Q: What does transition-state theory on HSE06-D3(BJ)//r²SCAN+rVV10 with a ωB97M-V cluster correction give for the reaction N-H* + SiH3(NiPr2) → N-SiH3* + HNiPr2 (first ligand exchange) on α-cristobalite SiO2(101) with 4.9 NH2 per nm² (1.63 nm² cell) (remark: r2SCAN+rVV10 missed its lab check on barriers; the surface is metastable, as it has a lower form)?
A: The base-10 log of the elementary-step rate constant, in s⁻¹, from the adsorbed initial state at 100 °C is -6.2, the base-10 log of the elementary-step rate constant, in s⁻¹, from the adsorbed initial state at 200 °C is -2.4, the base-10 log of the elementary-step rate constant, in s⁻¹, from the adsorbed initial state at 300 °C is 0.1 and the base-10 log of the elementary-step rate constant, in s⁻¹, from the adsorbed initial state at 400 °C is 1.8.

Q: What does transition-state theory on RPBE//r²SCAN+rVV10 give for the reaction Cl* + H* → HCl(g) (recombinative desorption; both atoms leave one Si atom) with both atoms from the first of two neighbouring top atoms that aren't dimerised (SiH-Cl and GeH-H) on otherwise H-passivated Si(001)-2×1 surface (surface cell area 2.36 nm²) (remark: r2SCAN+rVV10 missed its lab check on barriers)?
A: The log10 of the rate constant in s⁻¹ at 400 °C is -3.0, the log10 of the rate constant in s⁻¹ at 600 °C is 0.9, the log10 of the rate constant in s⁻¹ at 800 °C is 3.4 and the log10 of the rate constant in s⁻¹ at 1000 °C is 5.0.

Task: estimate the transition-state theory on HSE06-D3(BJ)//r²SCAN+rVV10 result for the reaction H* + H* → H2(g) (recombinative desorption) at the two atoms of one dimer (Ge-H and Ge-H) on H-covered Si(001)-2×1, with its top layer of Ge (surface cell area 2.36 nm²) (remark: r2SCAN+rVV10 missed its lab check on barriers).
Answer: log10 of the rate constant in s⁻¹ at 400 °C -3.0, log10 of the rate constant in s⁻¹ at 600 °C 0.8, log10 of the rate constant in s⁻¹ at 800 °C 3.2 and log10 of the rate constant in s⁻¹ at 1000 °C 4.9